Calculated properties

Crystal & Symmetry & System & Functional & Remark & Result \\
\hline
oxygen vacancy (V_O) in the vicinity of the Al2O3/Si(001) interface & - & lower Si(001)/Al2O3 interface (no. 2), 0.5 Å into the amorphous Al2O3, site bonded to 1 Al + 1 Si & DFT-HSE06 & one site in one model; one charge is only metastable; includes a wider rearrangement of the stack; this method missed its lab check & thermodynamic charge-state transition energy (+1/0) from the top of the silicon valence band -1.05 eV; trap depth below the Si conduction band, +1/0 transition 2.18 eV; (+1/0) charge transition level above the a-Al2O3 VBM 2.33 eV; trap level (+1/0) below EC of a-Al2O3 3.11 eV \\
cubic Y2O3 & Ia-3 & Sn on Y's site, charge -2, spin 1/2, on the Y site with 6 O at a mean 2.28 Å, about C3 symmetry, nucleus: Sn with 3 O at 2.39 to 2.40 Å, part of the defect and with the most spin & DFT-HSE06 & this charge is never the stable one; the isotropic part lacks core polarization & smallest-magnitude ¹¹⁹Sn A-tensor principal component -108 MHz; ¹¹⁹Sn hyperfine A-tensor eigenvalue with the second-largest absolute value 1186 MHz; largest-magnitude principal value of the ¹¹⁹Sn hyperfine tensor 1186 MHz \\
pristine AlAs(110) & - & reaction InCH3(g) → InCH3* (adsorption of a growth species), cell area 1.36 nm² & HSE06-D3(BJ)//r²SCAN+rVV10 & its k-points omit Γ, so the gap may be too wide & calculated HOMO–LUMO gap of the slab, surface states included, before adsorption 2.20 eV; HOMO energy of the slab before adsorption vs. vacuum -6.00 eV; lowest unoccupied level of the slab before adsorption, relative to vacuum -3.80 eV; calculated Eg of the slab with the adsorbed molecule 2.17 eV; HOMO energy of the slab with the adsorbed molecule vs. vacuum -5.66 eV; LUS of the slab with the adsorbed molecule vs. E_vac -3.49 eV \\
a single Sn adatom at an A step (with a square microfacet) of Hf(0001) & - & - & RPBE & the slab's magnetism may be an artefact & step-foot site energy referenced to the terrace -0.555 eV \\